Formula	System	Functional	Remark	Result
clean (110) surface of tungsten	Ti atom (in Cl2Ti; bonded to 2 Cl, and to 4 W of the surface) of the adsorbed product of the step TiCl3* → TiCl2* + Cl* (earlier: TiCl4 dissociates at its bond to Cl), coverage = 0.88/nm2	RPBE ΔSCF on r2SCAN+rVV10 geometries	its lab check passed, but had no case like this; its calibration, in a metal, may not carry over; the product may have lower forms; less sure for a transition metal in a compound	Ti 2p3/2 core-level binding energy relative to E_F (calibrated against one experimental peak) 453.95 eV
bare (001) surface of C54-TiSi2	Ti atom (bonded to 4 Br, and to 2 Si and 2 Ti of the surface) of intact adsorbed TiBr4, coverage = 0.64/nm2	PBEsol ΔSCF on r2SCAN+rVV10 geometries	its lab check passed, but had no case like this; the thin slab distorts; the surface is metastable, as it has a lower form; partly dissociated, with a bond stretched by over 18%; its calibration, in a metal, may not carry over; less sure for a transition metal in a compound	Ti 2p3/2 core-level binding energy relative to E_F (calibrated against one experimental peak) 454.31 eV
bare TiN (100) substrate	surface Ti atom (bonded to H and 5 N; 0.1 Å below the adsorbate-free surface's top heavy atom) beside reacted SiH3Cl (split into SiH3 (on N and Ti) and Cl (on Ti)), coverage = 0.86/nm2	PBEsol ΔSCF on r2SCAN+rVV10 geometries	its lab check passed, but had no case like this; its calibration, in a metal, may not carry over; other products may be lower	Ti 2p3/2 core-level binding energy relative to E_F (calibrated against one experimental peak) 454.69 eV
Si0.5Ge0.5(100) surface with OH bound to the Si atom and H to the Ge atom of each dimer, on alternating sides of the row	Ti atom (in Cl3Ti; bonded to 3 Cl, and to O of the surface) of the adsorbed product of the step O-H* + TiCl4 → O-TiCl3* + HCl, coverage = 0.82/nm2	r2SCAN ΔSCF on r2SCAN+rVV10 geometries	its lab check passed, but had no case like this; one random arrangement of the alloy; its calibration, in a metal, may not carry over; the product may have lower forms; less sure, as electrons probably drifted into a level that the hole pulls down; less sure for a transition metal in a compound	E_B(Ti 2p3/2) (adsorbate-free surface E_vac = 0, calibrated to one experimental line) 461.26 eV
clean anatase-TiO2(101) slab	surface Ti atom (bonded to 5 O, and to C of the adsorbate; 0.7 Å below the adsorbate-free surface's top heavy atom) beside intact adsorbed AlMe3, coverage = 0.86/nm2	r2SCAN ΔSCF on r2SCAN+rVV10 geometries	its lab check passed, but had no case like this; its calibration, in a metal, may not carry over; less sure, as electrons probably drifted into a level that the hole pulls down; less sure for a transition metal in a compound	E_B(Ti 2p3/2) (adsorbate-free surface E_vac = 0, calibrated to one experimental line) 463.23 eV